First-principles data

- NbW2Mo (space group F-43m), (110) surface, 4.5 Å film: r²SCAN calculated bandgap 0.0 eV
- In2Te (space group Cmcm, no. 63): MACE-MPA-0 (machine-learned potential) mean atomic volume 32 A^3/atom
- CoNi (space group P-6m2), (11-20) surface, 4.9 Å film: BEEF-vdW surface energy per unit area 2.4 J/m²
- Fe2Al3Si (space group Fd-3m, no. 227), Ge_Si defect, 1 out of 4: AM05 (remark: doubtful: it includes the strain energy of another functional's geometry) substitutional energy 1.0 eV
- V2Te3 (space group C2/m, no. 12): rVV10 (remark: without LO-TO splitting) ω_max(Γ) 285 cm^-1
- eta-AuSn4 (space group Ccce, no. 68): vdW-DF formation energy per atom 0.0 eV/atom [experimental value: AuSn4 (phase not stated): formation enthalpy = -9.25 kcal/mol, or -0.0802 eV/atom (298.15 K)]
- InGa5P3As3 (space group Pmm2, no. 25), Si_As defect (site 1 of 2), 1 out of 6: PET-OMat-S+D3(BJ) (machine-learned potential) substitutional energy 1.2 eV
- Ti6CN2O3 (space group P-1, no. 2), neutral Vac_Ti defect (next to 1 C, 2 N and 3 O), periodic cell with 36 atoms: GGA-PBEsol (remark: doubtful: it relaxed to a cell whose proportions differ from the given one's by over 8%) D(E) averaged from about 0.4 eV below to about 0.4 eV above E_F 0.383 states/eV per atom
- Ta3Ge2 (space group P4/mbm, no. 127), neutral C_i defect, periodic cell with 30 atoms: r²SCAN+D3(BJ)-ATM D(E) averaged from about 0.4 eV below to about 0.4 eV above E_F 0.495 states/eV per atom
- MgNi6Ge6 (space group P6/mmm), (10-11) surface, 11.4 Å film: LDA workfunction 3.9 eV
- CaZnIn (space group Pnma), neutral In-on-Zn antisite, 24-atom cell: r²SCAN average outward relaxation of the first-neighbor shell around the defect 0.060 Å, largest displacement of a host atom 0.123 Å
- Rb4KF5 (space group I4/mmm), (100) surface, 5.9 Å film: r²SCAN surface energy per unit area 0.4 J/m²
- PbSnSSe(11-20) surface (space group R3m, no. 160), film 8.4 angstroms in thickness: GGA-PBEsol (remark: doubtful: the cells may differ in a second way, such as a distortion that only some of them made, so their differences needn't come from the stated change) electron affinity (EA) 3.6 eV
- Sr2SnO4 (space group Cmce, no. 64), Na_Sr defect, 1 out of 8: HSE (remark: doubtful: it includes the strain energy of another functional's geometry) substitutional energy 5.1 eV
- CsRbSn2Bi2 (space group Cm, no. 8): PET-OMat-S+D3(BJ) (machine-learned potential) mean atomic volume 42 A^3/atom
- La5In3 (space group I4/mcm, no. 140): GGA-PBEsol D(E) averaged from about 0.4 eV below to about 0.4 eV above E_F 1.189 states/eV per atom, shear modulus (VRH average) 15.78 GPa, VRH-averaged elastic modulus E 42.37 GPa, elastic modulus C11 77.68 GPa, elastic modulus C12 34.87 GPa, elastic modulus C13 31.27 GPa